Simulation summary

Compound  Symmetry  System  Functional  Remark  E_vac − E_F [eV]
AlGa3Ag(10-10) surface  P6_3mc  d_slab = 5.1 Å  GGA-PBEsol  -  4.24
NbNi8  -  (100) film, about 11 Å thick ({110} on the underlying cubic axes), with Pd for the outermost Ni  LDA  doubtful  5.04
BaMgAgGa  R3m  (11-20) surface, 9.4 Å film  r²SCAN  -  3.25
TiRu3Al2  Cmmm  (010) surface, 12.7 Å film  LDA  -  4.95
ZnNi2V(110) surface  P4/mmm  d_slab = 7.2 Å  LDA  -  4.85
ZnTa2Ti2(010) surface  Fmmm  d_slab = 8.7 Å  r2SCAN+SOC  -  4.42
GaAlP2  R-3m  (0001) surface, 12.9 Å film  r²SCAN  -  4.51
VTi2HfO8(010) surface  Immm  d_slab = 9.8 Å  HSE  doubtful: the run may have ended in a false, metastable or unconverged electronic or spin state  5.71
YTaN2  Pnma  (010) surface, 4.8 Å film  HSE12s+SOC  -  3.41
VZr4CN4(110) surface  I4mm  d_slab = 6.8 Å  GGA-PBEsol  -  2.70
Sc6Sb5Te(010) surface  C2/m  d_slab = 6.2 Å  r²SCAN  -  4.08
PbPd2Ce2(100) surface  P4/mbm  d_slab = 3.9 Å  r2SCAN+SOC  -  3.23
BiAuCa(110) surface  F-43m  d_slab = 19.4 Å  vdW-DF-cx  -  3.61
GaNb(001) surface  I4_1/amd  d_slab = 14.8 Å  HSE  -  4.04
In2Sc3Mg(110) surface  P4/mmm  d_slab = 5.0 Å  GGA-PBEsol  -  4.03
Cu2Au3(001) surface  C2/m  d_slab = 8.9 Å  GGA-PBEsol  doubtful: the k-mesh, or the interpolation on it, may be too coarse  4.99
Au5Ni  -  (100)-oriented film, t_film ≈ 13 Å, surface ∥ parent {100}_tet, Ag replacing the outermost Au  HSEsol+SOC  doubtful  4.43
SnAg3Mg4(11-20) surface  R-3m  d_slab = 9.5 Å  LDA  -  3.89
Co3Si(101) surface  I4/mcm  d_slab = 8.0 Å  r²SCAN  doubtful  4.85
GaZnFe4(010) surface  C2/m  d_slab = 4.0 Å  PBEsol+SOC  -  4.66
Ti5Ru3  P4/mmm  (110) surface, 6.5 Å film  GGA-PBEsol  -  4.39
Zn3Ni2IrLa3(10-10) surface  P-62m  d_slab = 12.3 Å  vdW-DF-cx  -  2.02
In3Rh2(0001) surface  P-3m1  d_slab = 16.4 Å  HSE  -  4.24
IrNa2O4(001) surface  C2/m  d_slab = 10.4 Å  vdW-DF-cx  -  4.24
Cu5Co2(11-20) surface  R-3m  d_slab = 5.0 Å  r²SCAN  -  4.44
NbWMo2C2  P21  (001) surface, 12.1 Å film  r2SCAN+D3(BJ)  -  3.90
TiCoAgAl  P4mm  (110) surface, 8.0 Å film  HSE  -  4.16
Co5Pd  P4/mmm  (110) surface, 3.6 Å film  r2SCAN+SOC  -  4.62
AlPd2(001) surface  I4/mmm  d_slab = 14.8 Å  HSE  -  4.76
In3B2PAs4(100) surface  Imm2  d_slab = 7.6 Å  r²SCAN  -  4.51
BaIrGe  P4/nmm  (100) surface, 10.5 Å film  r2SCAN+SOC  -  2.50
Ru2V5(100) surface  C2/m  d_slab = 9.3 Å  BEEF-vdW  -  4.12